According to HSE, ordered Mg$_{0.5}$Zn$_{0.5}$PbTe$_2$ (Pmm2, #25) (lattice parameters set to MgCd$_2$ZnTe$_4$ values) (remark: doubtful: the cells may differ in a second way, such as a distortion that only some of them made, so their differences needn't come from the stated change) has a computed energy band gap of 0.4 eV.